Compound; Symmetry; Functional; Result
titanium niobium oxide Ti₂NbO₅; P1̄, no. 2; r2SCAN+U; "density 5.09 g/cc; signed distance to the hull of all other phases (positive above) 36 meV per atom"
LuMn4Si3N; Cmcm; r²SCAN; cell volume per atom 12.7 Å3/atom
magnesium gallium aluminum oxide MgGaAlO₄; P4₁22, no. 91; r²SCAN; "density 4.55 g/cc; cohesive energy 5.63 eV/atom"
manganese nickel arsenide Mn₄Ni₃As₄; P4̄3m, no. 215; r²SCAN; "density 6.84 g/cc; signed distance to the hull of all other phases (positive above) -11 meV per atom; cohesive energy 3.92 eV/atom; electronic density of states at the Fermi level N(E_F) 0.32 per eV per atom"